compound, symmetry, system, method, result
TiIrO4, Cmmm, -, LDA, average DOS within approximately ±0.2 eV of the Fermi level 0.355 states/eV per atom; polycrystalline shear modulus in the Voigt-Reuss-Hill approximation 100.9 GPa; Hill Young's modulus EH 270.4 GPa
hcp Ir, P63/mmc, "(0001) surface, 11.1 Å film", r2SCAN, average DOS within approximately ±0.2 eV of the Fermi level 1.089 states/eV per atom
(0 0 1)-oriented pyrite-type PtBi2 surface, -, 13.4 Å film, RPBE, average DOS within approximately ±0.2 eV of the Fermi level 0.397 states/eV per atom
tetragonal WSi2, I4/mmm, "(110) surface, 9.0 Å film", optB88-vdW, average DOS within approximately ±0.2 eV of the Fermi level 0.472 states/eV per atom